{"compound": "Fe on Ga's site near the interface of Si3N4 on the polar faces of GaN", "system": "3.2 Å into the GaN from interface 1, the Ga face, (0001), of GaN against Si3N4", "method": "TASK", "remark": "one site in one model; shallow levels aren't counted", "stable charge state at the VBM of GaN [e]": 0.00, "favored charge state under n-type-limit conditions, E_F = E_C of GaN [e]": -1}
{"compound": "hexacoordinate site on the (100) face of ScF3", "system": "reaction ScBr* + F* + SiBr4(g) → ScBr2* + SiFBr3(g) at a top Sc atom (originally bonded to 6 F), 1.62 nm² supercell", "method": "ωB97M-V//r2SCAN+rVV10", "remark": "not checked against measurements", "ligand uptake energy (negative = exothermic) [eV]": -0.55}
{"compound": "MgO", "space_group": "No. 225", "system": "complex formed by nitrogen replacing oxygen and nitrogen replacing oxygen, charge +1, spin 1/2, about D2h symmetry", "method": "r2SCAN on HSE06 geometries", "remark": "this charge is never the stable one", "total net spin on magnesium atoms [electrons]": 0.10, "total net spin on nitrogen atoms [electrons]": 0.84, "total net spin on oxygen atoms [electrons]": 0.05}
{"compound": "grain boundary diffusion of In in bcc Mo along the Σ3(112)[1-10] symmetric tilt boundary", "method": "r²SCAN", "remark": "this method missed its lab check", "energy of substitutional In relative to the lowest-energy In configuration there [eV]": 0.00, "relative energy of the substitutional In–vacancy pair on Mo sites, referenced to the most stable In state there [eV]": 2.16}
{"compound": "tetragonal (P42/nmc) ZrO2 with Ca on 3.12% of the cation sites and W on 3.12% of the cation sites", "system": "stress-free, one quasi-random Zr30CaWO64 cell", "method": "HSE06", "remark": "not checked against measurements", "smallest of the three pseudocubic lattice parameters [Å]": 5.086, "middle pseudocubic lattice parameter [Å]": 5.089, "longest pseudocubic axis [Å]": 5.233}
{"compound": "TiN(001)/amorphous Ta2O5/TiN(001)", "system": "N atom (bonded to 1 Ta at 2.11 Å and 5 Ti at 2.12 to 2.18 Å; in the electrode's outer plane) in a stack", "method": "r2SCAN ΔSCF", "remark": "atoms' shifts narrowly missed their lab check; one small model of the interface", "N 1s XPS peak position in binding energy (E_F = 0, calibrated to one measured peak) [eV]": 397.55, "ΔBE (N 1s, vs. electrode-interior mean) [eV]": 0.39}
{"compound": "SiHCl2 adsorbed on Si-terminated tetragonal MoSi2(112) precovered with 2.4 (CH3)3CN per nm²", "system": "1.65 nm² cell", "method": "r2SCAN+rVV10//rev-vdW-DF2", "remark": "the same calculation in rev-vdW-DF2 missed its lab check on clean surfaces; the layer rearranges into a higher form than its reference, and a lower one may exist", "ΔE_f (vs. HCl(g), SiH4(g), H2(g)) [eV]": -2.28}
{"compound": "a free-standing (011) film of 8 cation layers cut from polar orthorhombic (Pca21) Hf0.5Zr0.5O2", "system": "polar axis c, Hf and Zr in alternate planes, with 2 × (O replaced by 2 F) on each face per 37 Å² cell", "method": "LDA on r2SCAN+rVV10 geometries", "remark": "not checked against measurements; includes the effect of the field from its faces' net charge; the bare film is only metastable", "total-energy change per oxygen atom of the bare film replaced by 2 F, with uptake of HF and release of H2O (exothermic if negative) [eV]": -2.444}
{"compound": "the gas-phase dissociative electron attachment e⁻ + Se(NH2)(NHtBu) → Se(NH2) + NHtBu⁻", "method": "ωB97M-V//ωB97X-D3(BJ)", "remark": "not checked against measurements", "thermodynamic threshold energy at 0 K [eV]": 1.42}
{"compound": "amorphous Al2O3 layer on beta-Ga2O3(-201)", "system": "O atom (bonded to 3 Al at 1.76 to 1.83 Å; 2.9 Å from the defect's centre; 3.3 Å into the amorphous Al2O3 from the interface) at an O vacancy with added H (charge +3; 1.6 Å into the amorphous Al2O3 from the interface) in a stack", "method": "HSE06 ΔSCF", "remark": "atoms' shifts narrowly missed their lab check; one small model of the interface; the glass has partly ordered; includes a wider rearrangement of the stack; atoms move off their sites; the passivant doesn't stay bonded at the defect; includes this model's interface dipole", "O 1s core-level shift (CLS) relative to the mean line inside the defect-free β-Ga2O3 [eV]": 1.12}
{"compound": "Ge-H oxidation of GeH3-H by H2SO5(aq)", "system": "3 additional explicit water molecules, 1 M preassociated etchant, single-step oxidation", "method": "ωB97M-V/SMD//B3LYP-D4", "remark": "this method missed its lab check", "Gibbs free energy of the reactant complex relative to the separated reactants at 25 °C [kJ/mol]": 27.8, "ΔG of the product complex vs. separated reactants (25 °C) [kJ/mol]": -368.6}
{"compound": "Si3Ge (P-4m2) with a substitutional Sb concentration of 3.8×10²⁰/cm³ (1.04% of Si lattice sites)", "system": "long-range-ordered alloy, q = 0 dopant with periodic images, nearest neighbors 2 Si and 2 Ge, r2SCAN lattice of the undoped host, site point group mm2, no SOC", "method": "TASK on r2SCAN geometries", "remark": "the same calculation in HSE06 missed its lab check; another form is close in energy, and other methods may prefer it", "calculated bandgap shift of the undoped host with the same number of added electrons and a uniform compensating background [eV]": -0.014}
{"compound": "amorphous SiO2 with 4.1 F per nm²", "system": "etch step (*O)2SiF2 + Cl(g) → (*O)SiClF2 + *O• (Cl• breaking the Si-O back bond, from the Si side), at a site where one Si atom starts bonded to F at 1.56, F at 1.58, O at 1.60, O at 1.61 Å, 1.45 nm² cell", "method": "HSE06-D3(BJ)//r2SCAN+rVV10 with a ωB97M-V cluster correction", "remark": "not checked against measurements; one patch of a glass that a learned potential made; one site of one small amorphous model; the surface is metastable, as it has a lower form; without the halogen atom's spin-orbit coupling", "ΔE_ads before reaction (negative if bound) [eV]": -0.18, "reaction energy relative to the separated reactants [eV]": 1.27}
{"compound": "rutile GeO2", "space_group": "No. 136", "system": "gallium replacing germanium, charge 0, spin 1/2, about Cs symmetry, nucleus: O with 3 Ge at 1.87 to 1.93 Å, 2.6 Å from the atom with the most spin, mean of 2 alike", "method": "r2SCAN on HSE06 geometries", "remark": "in a test radical the isotropic part was over 25% off the all-electron value", "isotropic ¹⁷O HFCC [MHz]": -3.50, "¹⁷O dipolar hyperfine coupling T (A∥ = a_iso + 2T) [MHz]": -6.12}
{"compound": "the aqueous cleavage of the Ti-O bond of Ti(OSiH3)2(OH)-OSiH3 (a cluster model of a silicate of Ti) by HF with H3O⁺", "system": "3 further explicit waters, etchant at 1 mol/L, its parts already together, a path on which the metal first binds the new group", "method": "ωB97M-V/C-PCM//B3LYP-D4", "remark": "this method missed its lab check; the metal has fewer neighbors than in many solids, so may react far more easily than its film; the metal may hold too few waters; ωB97M-V's barriers on metals are below measured ones; forms with a further bridge, which can be much lower, were left out", "ΔG‡(25 °C, largest rise from reactants or any earlier minimum) [kJ/mol]": 37.2, "log10 of the pseudo-first-order Eyring rate constant per bond in s⁻¹ at 25 °C and 1 mol/L preassociated etchant": 6.3}
{"compound": "Ni(PF3)4* dissociation to Ni(PF3)3* + PF3* on Si-precovered NiSi(111) (Ni/Si termination, 2.6 Si adatoms nm⁻²)", "system": "supercell area of 1.54 nm²", "method": "optB88-vdW//rev-vdW-DF2", "remark": "the same calculation in rev-vdW-DF2 missed its lab check on clean surfaces' barriers; the clean surface was searched harder than the layer; it binds differently on the clean surface", "change in transition-state energy from the clean surface, with both energies relative to the gas [eV]": -0.01}